Simulation summary

PET-OMat-S (machine-learned potential) predicts that Pb at the Al position (Pb_{Al}) in Pd3Al in #140 (site fraction 1/8) has a substitution energy E_sub of 1.87 eV.
HSE06 hybrid DFT gives P substituting for As in In2Ga5As2Sb5 in Imm2 (1 in 4) a substitution energy E_sub of 0.12 eV.
HSE06 hybrid DFT gives Hg at the Na position (Hg_{Na}) in rhombohedral NaNbO3 in #161 (site fraction 1/8) (remark: doubtful: it includes the strain energy of another functional's geometry) a substitution energy E_sub of 4.69 eV.
r2SCAN meta-GGA predicts that Ti at the Zr position (Ti_{Zr}) (15-fold site) in MgZr3N in #63 (site fraction 1/18) has a substitution energy E_sub of 0.42 eV.
r2SCAN+SOC predicts that Zn at the Ga position (Zn_{Ga}) in ScGaAl in #187 (site fraction 1/12) (remark: doubtful: it includes the strain energy of another functional's geometry) has a substitution energy E_sub of 0.11 eV.
PET-OMat-S (machine-learned potential) predicts that Ir substituting for Co (next to 3 Ga and 6 Zr) in Zr3Co2Ga4 in P-6 (1 in 6) has a substitution energy E_sub of -0.73 eV.
BLYP gives Co at the Ni position (Co_{Ni}) in Sc5Ni2Sn in #69 (site fraction 1/8) (remark: doubtful: it includes the strain energy of another functional's geometry) a substitution energy E_sub of 0.26 eV.
MACE-MPA-0 (machine-learned potential) predicts that Sc at the Al position (Sc_{Al}) (site 2 of 2) in Zn3Al2Sn3N8 in #81 (site fraction 1/4) has a substitution energy E_sub of -0.28 eV.
r2SCAN+rVV10 predicts that Ni at the In position (Ni_{In}) in wolframite-type InVO4 in #13 (site fraction 1/4) has a substitution energy E_sub of 3.13 eV.
r2SCAN+SOC gives Ga at the Al position (Ga_{Al}) (site 2 of 3) in TaIr4Al5 in #123 (site fraction 1/20) (remark: doubtful: it includes the strain energy of another functional's geometry) a substitution energy E_sub of 0.70 eV.
GGA-PBEsol gives Pd at the Ir position (Pd_{Ir}) in VIrAl2 in #225 (site fraction 1/8) a substitution energy E_sub of 0.30 eV.
optB88-vdW predicts that Br at the Te position (Br_{Te}) (site 6 of 7) in CdHg6Te7 in #8 (site fraction 1/21) (remark: doubtful: it includes the strain energy of another functional's geometry) has a substitution energy E_sub of -0.61 eV.